crystal	method	remark	mixing enthalpy (reference states: Ni and Pt, both in space group Fm-3m) [meV/atom]
CuAu-type NiPt	AM05	doubtful: it includes the strain energy of another functional's geometry	-76.96